compound  symmetry  functional  reflection dip wavelength λ_dip [nm]  R_min at the reflectivity dip [%]
La2Pt4In3Si  P-4m2  r²SCAN  400  37
MnPtSb  F-43m  r²SCAN  720  20
MgZn2Ga2  I4/mmm  r²SCAN  490  55
Zr4Ni3Al16  P4/mmm  r²SCAN  390  48
BaLa2Mg3  P4/mmm  r²SCAN  600  54
HfZrNi2Cu2Al2  P-4m2  r²SCAN  500  37
HfCu4Zn8  I4/mmm  r²SCAN  460  48
Hf3Pd7  C2/m  r²SCAN  570  47
IrPtZnGa  F-43m  r²SCAN  400  33
Y2Cu5Ga3  Ibam  r²SCAN  400  34
Zr3Te2  I4/mmm  r2SCAN+rVV10  660  35
Y2TiIr4Si3  P-4m2  r²SCAN  500  43
YScMg2Pd4  R-3m  r²SCAN  400  32
BaHg  Pm-3m  r²SCAN  400  51
BaSrPt  C2/m  r2SCAN+rVV10  450  23
Ti8PdAu3  P4/mmm  r²SCAN  570  57
LaCoRuGa2  I-4m2  r²SCAN  400  43
Ti8C4Bi  C2/m  r²SCAN  520  41
La7GaBi2N2  I4/mmm  r2SCAN+rVV10  570  33
Hf4AuAlC2  P-6m2  r²SCAN  460  37
La6Rh4Pd  I-42m  r²SCAN  440  51
SmNiGa2  Cmmm  r²SCAN  400  35
CaY2SnC  P4/mmm  r²SCAN  470  39
SrPd2InSi  P4/nmm  r²SCAN  410  32